DFT-r2SCAN run on amorphous mixed oxide of indium, gallium and zinc in the atomic proportions 1:3:6, O atom (bonded to 2 Ga and 1 Zn; 1.95 Å from the defect) at an O vacancy holding two H (charge +2; as one H on metal and a hydroxyl; the missing O was bonded to 2 Ga and 1 Zn; nearest metals Ga at 1.8 Å, Ga at 1.9 Å, Zn at 2.6 Å, Zn at 3.2 Å and Ga at 3.4 Å) (remark: such values missed their lab check; a learned potential made the glass) finished: quadrupole coupling C_Q of ¹⁷O = 3.52 MHz, field-gradient asymmetry η = 0.36
DFT-r2SCAN run on amorphous In-Ga oxide (In:Ga = 2:1), O atom (bonded to 2 In and 1 Ga; 3.13 Å from the defect) at interstitial H (charge -1; as a hydroxyl; nearest metals In at 2.6 Å, In at 2.6 Å, In at 2.6 Å, Ga at 2.8 Å and In at 2.9 Å) (remark: such values missed their lab check; a learned potential made the glass; it may ionize in a larger cell; metals trap two of the electrons, and in HSE06 such forms are almost never as stable as charge +1) finished: quadrupole coupling C_Q of ¹⁷O = 4.69 MHz, field-gradient asymmetry η = 0.61
HSE06 on r2SCAN geometries run on amorphous mixed oxide of indium, gallium and zinc in the atomic proportions 2:3:1, O atom (bonded to 2 Ga; to 3 Ga without the defect; 3.03 Å from the defect) at interstitial H (charge -1; as H on metal; nearest metals Ga at 1.5 Å, Ga at 2.4 Å, Ga at 2.8 Å, Ga at 3.1 Å and Ga at 3.3 Å) (remark: such values missed their lab check; a learned potential made the glass; usually not the lowest form at this charge; includes a lasting rearrangement of the glass) finished: quadrupole coupling C_Q of ¹⁷O = -4.82 MHz
HSE06 on r2SCAN geometries run on amorphous In-Ga-Zn oxide (In:Ga:Zn = 3:1:1), O atom (bonded to 3 In and 1 Ga at 1.89 to 2.40 Å), defect-free, quenched sample 6 (remark: such values missed their lab check; a learned potential made the glass) finished: quadrupole coupling C_Q of ¹⁷O = -3.26 MHz
HSE06 on r2SCAN geometries run on amorphous In-Ga-Zn oxide (In:Ga:Zn = 5:1:6), O atom (bonded to 2 In and 2 Zn at 2.02 to 2.23 Å), defect-free, quenched sample 7 (remark: such values missed their lab check; a learned potential made the glass) finished: quadrupole coupling C_Q of ¹⁷O = 3.73 MHz
LAK on r2SCAN geometries run on amorphous mixed oxide of indium, gallium and zinc in the atomic proportions 4:1:1, O atom (bonded to 3 In; 2.78 Å from the defect) at an O vacancy holding one H (charge +1; as H on metal; the missing O was bonded to 4 In; nearest metals In at 2.1 Å, In at 2.3 Å, In at 2.5 Å, In at 2.6 Å and Ga at 3.3 Å) (remark: such values missed their lab check; a learned potential made the glass) finished: quadrupole coupling C_Q of ¹⁷O = 5.32 MHz
LAK on r2SCAN geometries run on amorphous oxide of In and Ga in the atomic ratio 1:1, O atom (bonded to 2 In and 1 Ga; to 3 In and 1 Ga without the defect; 3.07 Å from the defect) at an O vacancy (charge +2; the missing O was bonded to 3 In and 1 Ga; nearest metals In at 2.0 Å, In at 2.1 Å, Ga at 2.3 Å, In at 2.5 Å and Ga at 3.3 Å) (remark: such values missed their lab check; a learned potential made the glass) finished: quadrupole coupling C_Q of ¹⁷O = 4.85 MHz
LAK on r2SCAN geometries run on Ga₂O₃ in the amorphous phase, O atom (bonded to 3 Ga; 3.52 Å from the defect) at interstitial H (charge -1; as a hydroxyl; nearest metals Ga at 2.4 Å, Ga at 2.5 Å, Ga at 2.8 Å, Ga at 3.0 Å and Ga at 3.0 Å) (remark: such values missed their lab check; a learned potential made the glass; metals trap two of the electrons; includes a lasting rearrangement of the glass; the sign means little, as η is near 1) finished: quadrupole coupling C_Q of ¹⁷O = 4.54 MHz
DFT-r2SCAN run on amorphous mixed oxide of indium, gallium and zinc in the atomic proportions 1:2:1, O atom (bonded to 2 Ga and 1 Zn at 1.83 to 1.94 Å), undefected host, quenched structure no. 8 (remark: such values missed their lab check; a learned potential made the glass) finished: quadrupole coupling C_Q of ¹⁷O = 5.27 MHz, field-gradient asymmetry η = 0.16
HSE06 on r2SCAN geometries run on amorphous oxide of Ga and Zn in the atomic ratio 1:5, O atom (bonded to 1 Ga and 3 Zn; 3.31 Å from the defect) at an O vacancy (charge +2; the missing O was bonded to 1 Ga and 3 Zn; nearest metals Zn at 2.2 Å, Zn at 2.4 Å, Zn at 2.8 Å, Ga at 2.9 Å and Ga at 3.1 Å) (remark: such values missed their lab check; a learned potential made the glass; includes a lasting rearrangement of the glass) finished: quadrupole coupling C_Q of ¹⁷O = 4.13 MHz
HSE06 on r2SCAN geometries run on amorphous oxide of In and Zn in the atomic ratio 1:1, O atom (bonded to 3 In; 3.50 Å from the defect) at interstitial H (charge -1; as a hydroxyl; nearest metals Zn at 2.5 Å, Zn at 2.7 Å, In at 2.8 Å, In at 2.8 Å and In at 3.0 Å) (remark: such values missed their lab check; a learned potential made the glass; it may ionize in a larger cell; metals trap two of the electrons, and in HSE06 such forms are almost never as stable as charge +1) finished: quadrupole coupling C_Q of ¹⁷O = 5.53 MHz
LAK on r2SCAN geometries run on amorphous In-Ga oxide (In:Ga = 1:2), O atom (bonded to 3 Ga; 2.57 Å from the defect) at interstitial H (charge -1; as H on metal; nearest metals Ga at 1.8 Å, In at 2.0 Å, In at 2.1 Å, Ga at 3.0 Å and Ga at 3.6 Å) (remark: such values missed their lab check; a learned potential made the glass; usually not the lowest form at this charge) finished: quadrupole coupling C_Q of ¹⁷O = 4.53 MHz
LAK on r2SCAN geometries run on amorphous oxide of In and Zn in the atomic ratio 1:2, O atom (bonded to 1 In and 3 Zn; 2.42 Å from the defect) at an O vacancy (charge +2; the missing O was bonded to 4 Zn; nearest metals Zn at 2.0 Å, Zn at 2.4 Å, Zn at 2.8 Å, Zn at 2.8 Å and Zn at 3.1 Å) (remark: such values missed their lab check; a learned potential made the glass; includes a lasting rearrangement of the glass) finished: quadrupole coupling C_Q of ¹⁷O = 3.95 MHz
HSE06 on r2SCAN geometries run on amorphous Ga-Zn oxide (Ga:Zn = 1:1), O atom (bonded to 1 Ga and 3 Zn; 3.71 Å from the defect) at an O vacancy holding two H (charge 0; as two H on metals; the missing O was bonded to 2 Ga and 1 Zn; nearest metals Ga at 1.7 Å, Ga at 2.0 Å, Zn at 2.4 Å, Zn at 3.0 Å and Zn at 3.3 Å) (remark: such values missed their lab check; a learned potential made the glass) finished: quadrupole coupling C_Q of ¹⁷O = -3.23 MHz
LAK on r2SCAN geometries run on amorphous In-Ga-Zn oxide (In:Ga:Zn = 2:1:2), O atom (bonded to 1 In and 2 Ga; 3.56 Å from the defect) at interstitial H (charge +1; as a hydroxyl; nearest metals Ga at 2.5 Å, Ga at 2.5 Å, Zn at 2.6 Å, In at 2.7 Å and In at 2.7 Å) (remark: such values missed their lab check; a learned potential made the glass; includes a lasting rearrangement of the glass) finished: quadrupole coupling C_Q of ¹⁷O = 5.24 MHz
DFT-r2SCAN run on amorphous oxide of In and Zn in the atomic ratio 1:5, O atom (bonded to 2 In and 2 Zn at 2.03 to 2.31 Å), undefected host, quenched structure no. 6 (remark: such values missed their lab check; a learned potential made the glass) finished: quadrupole coupling C_Q of ¹⁷O = -2.56 MHz, field-gradient asymmetry η = 0.86
HSE06 on r2SCAN geometries run on amorphous oxide of In and Zn in the atomic ratio 5:1, O atom (bonded to 3 In; 2.99 Å from the defect) at interstitial H (charge -1; as H on metal; nearest metals In at 1.8 Å, In at 2.3 Å, In at 2.4 Å, In at 3.6 Å and In at 3.7 Å) (remark: such values missed their lab check; a learned potential made the glass; usually not the lowest form at this charge; includes a lasting rearrangement of the glass) finished: quadrupole coupling C_Q of ¹⁷O = 4.59 MHz
LAK on r2SCAN geometries run on amorphous mixed oxide of indium, gallium and zinc in the atomic proportions 1:1:4, O atom (bonded to 4 Zn; 3.33 Å from the defect) at an O vacancy (charge 0; the missing O was bonded to 4 Zn; nearest metals Zn at 1.6 Å, Zn at 1.7 Å, Zn at 1.8 Å, Zn at 1.8 Å and Ga at 3.5 Å) (remark: such values missed their lab check; a learned potential made the glass) finished: quadrupole coupling C_Q of ¹⁷O = 1.72 MHz
DFT-r2SCAN run on amorphous mixed oxide of indium, gallium and zinc in the atomic proportions 2:1:3, O atom (bonded to 1 In, 1 Ga and 2 Zn; 3.38 Å from the defect) at interstitial H (charge -1; as a hydroxyl; nearest metals Zn at 2.3 Å, In at 2.5 Å, Zn at 2.6 Å, In at 2.8 Å and In at 2.8 Å) (remark: such values missed their lab check; a learned potential made the glass; it may ionize in a larger cell; metals trap two of the electrons, and in HSE06 such forms are almost never as stable as charge +1) finished: quadrupole coupling C_Q of ¹⁷O = 1.29 MHz, field-gradient asymmetry η = 0.77
LAK on r2SCAN geometries run on low-density amorphous structure of InGaZnO₄ at 4.75 grams per cubic centimetre, O atom (bonded to 1 In, 1 Ga and 1 Zn; 3.16 Å from the defect) at an O vacancy (charge 0; the missing O was bonded to 2 In and 1 Ga; nearest metals In at 1.5 Å, Ga at 1.7 Å, Zn at 2.5 Å, In at 2.7 Å and Ga at 3.0 Å) (remark: such values missed their lab check; a learned potential made the glass; includes a lasting rearrangement of the glass) finished: quadrupole coupling C_Q of ¹⁷O = 3.24 MHz
DFT-r2SCAN run on amorphous oxide of Ga and Zn in the atomic ratio 1:2, O atom (bonded to 1 Ga and 2 Zn at 1.83 to 1.96 Å) (the lower in coupling of 2 such), undefected host, quenched structure no. 7 (remark: such values missed their lab check; a learned potential made the glass; the sign means little, as η is near 1) finished: quadrupole coupling C_Q of ¹⁷O = -3.75 MHz, field-gradient asymmetry η = 0.96
HSE06 on r2SCAN geometries run on amorphous mixed oxide of indium, gallium and zinc in the atomic proportions 3:2:1, O atom (bonded to 2 In and 1 Ga at 1.83 to 2.18 Å), undefected host, quenched structure no. 3 (remark: such values missed their lab check; a learned potential made the glass) finished: quadrupole coupling C_Q of ¹⁷O = 4.69 MHz
HSE06 on r2SCAN geometries run on amorphous oxide of Ga and Zn in the atomic ratio 2:1, O atom (bonded to 1 Ga and 2 Zn; 3.98 Å from the defect) at interstitial H (charge +1; as a hydroxyl; nearest metals Ga at 2.4 Å, Zn at 2.5 Å, Ga at 2.5 Å, Ga at 2.6 Å and Zn at 3.3 Å) (remark: such values missed their lab check; a learned potential made the glass) finished: quadrupole coupling C_Q of ¹⁷O = 5.77 MHz
LAK on r2SCAN geometries run on amorphous mixed oxide of indium, gallium and zinc in the atomic proportions 1:1:2, O atom (bonded to 2 In, 1 Ga and 1 Zn; 2.40 Å from the defect) at an O vacancy holding two H (charge +2; as one H on metal and a hydroxyl; the missing O was bonded to 1 In, 1 Ga and 2 Zn; nearest metals Zn at 2.0 Å, Zn at 2.0 Å, In at 2.2 Å, Ga at 2.4 Å and Zn at 3.4 Å) (remark: such values missed their lab check; a learned potential made the glass) finished: quadrupole coupling C_Q of ¹⁷O = 3.98 MHz
DFT-r2SCAN run on amorphous oxide of In and Zn in the atomic ratio 2:1, O atom (bonded to 3 In at 2.05 to 2.17 Å), undefected host, quenched structure no. 4 (remark: such values missed their lab check; a learned potential made the glass) finished: quadrupole coupling C_Q of ¹⁷O = 5.12 MHz, field-gradient asymmetry η = 0.25
HSE06 on r2SCAN geometries run on In₂O₃ in the amorphous phase, O atom (bonded to 5 In at 2.13 to 2.54 Å), undefected host, quenched structure no. 5 (remark: such values missed their lab check; a learned potential made the glass; the sign means little, as η is near 1) finished: quadrupole coupling C_Q of ¹⁷O = 3.34 MHz
HSE06 on r2SCAN geometries run on amorphous oxide of In and Zn in the atomic ratio 1:3, O atom (bonded to 1 In and 3 Zn at 1.96 to 2.41 Å), undefected host, quenched structure no. 6 (remark: such values missed their lab check; a learned potential made the glass) finished: quadrupole coupling C_Q of ¹⁷O = -4.07 MHz
LAK on r2SCAN geometries run on amorphous In-Ga-Zn oxide (In:Ga:Zn = 1:4:1), O atom (bonded to 2 In and 2 Ga; to 1 In and 2 Ga without the defect; 3.46 Å from the defect) at an O vacancy (charge +2; the missing O was bonded to 2 In and 1 Ga; nearest metals In at 2.3 Å, Ga at 2.7 Å, In at 2.8 Å, Ga at 3.1 Å and Ga at 3.3 Å) (remark: such values missed their lab check; a learned potential made the glass) finished: quadrupole coupling C_Q of ¹⁷O = -3.31 MHz
DFT-r2SCAN run on amorphous mixed oxide of indium, gallium and zinc in the atomic proportions 10:1:1, O atom (bonded to 3 In and 1 Zn at 2.17 to 2.25 Å), undefected host, quenched structure no. 5 (remark: such values missed their lab check; a learned potential made the glass) finished: quadrupole coupling C_Q of ¹⁷O = 3.78 MHz, field-gradient asymmetry η = 0.23
HSE06 on r2SCAN geometries run on amorphous oxide of In and Ga in the atomic ratio 1:5, O atom (bonded to 3 Ga; 2.73 Å from the defect) at an O vacancy holding one H (charge -1; as H on metal; the missing O was bonded to 3 Ga; nearest metals Ga at 1.4 Å, Ga at 1.9 Å, Ga at 2.0 Å, Ga at 3.2 Å and Ga at 3.5 Å) (remark: such values missed their lab check; a learned potential made the glass; metals trap two of the electrons, and in HSE06 such forms are almost never as stable as charge +1) finished: quadrupole coupling C_Q of ¹⁷O = 5.46 MHz
DFT-r2SCAN run on amorphous oxide of Ga and Zn in the atomic ratio 5:1, O atom (bonded to 2 Ga and 1 Zn at 1.81 to 1.99 Å), undefected host, quenched structure no. 6 (remark: such values missed their lab check; a learned potential made the glass; the sign means little, as η is near 1) finished: quadrupole coupling C_Q of ¹⁷O = -4.71 MHz, field-gradient asymmetry η = 0.92
HSE06 on r2SCAN geometries run on amorphous mixed oxide of indium, gallium and zinc in the atomic proportions 3:1:2, O atom (bonded to 4 In and 1 Zn; to 3 In and 1 Zn without the defect; 3.10 Å from the defect) at an O vacancy holding two H (charge +2; as one H on metal and a hydroxyl; the missing O was bonded to 4 In; nearest metals In at 2.1 Å, In at 2.3 Å, In at 2.3 Å, In at 2.6 Å and Ga at 3.5 Å) (remark: such values missed their lab check; a learned potential made the glass) finished: quadrupole coupling C_Q of ¹⁷O = 2.13 MHz